Computed values

bare (01-12) face of alpha-phase Fe2O3, reaction Fe(hfac)* + Hhfac(g) → Fe(hfac)2* + H* (on O) at a top Fe atom (originally bonded to 5 O), 1.35 nm² supercell
functional: HSE06-D3(BJ)//r²SCAN+rVV10
remark: not checked against measurements; a state may be metastable; crowded by its periodic images
ligand uptake energy (negative = exothermic): -0.94 eV

InF3 surface with (01-12) orientation, reaction In* + F* + CF3COOH(g) → In(CF3COO)* + HF(g) at a top In atom (originally bonded to 6 F), 1.17 nm² supercell
functional: RPBE//r²SCAN+rVV10
remark: not checked against measurements
ligand uptake energy (negative = exothermic): -0.28 eV

5-fold site on the ScF3(100) surface, reaction Sc(dmae)2* + F* + Hdmae(g) → Sc(dmae)3* + HF(g) (dmae = 2-dimethylaminoethoxide) at a top Sc atom (originally bonded to 5 F), 1.62 nm² supercell
functional: r²SCAN+rVV10
remark: not checked against measurements; a state may be metastable; crowded by its periodic images; includes a rearrangement of the surface
ligand uptake energy (negative = exothermic): -0.42 eV

amorphous GaF3, reaction Ga(HCOO)* + F* + HCOOH(g) → Ga(HCOO)2* + HF(g) at a top Ga atom (originally bonded to 5 F), 1.39 nm² cell
functional: r²SCAN+rVV10
remark: not checked against measurements; one site of one small amorphous model
ligand uptake energy (negative = exothermic): -0.28 eV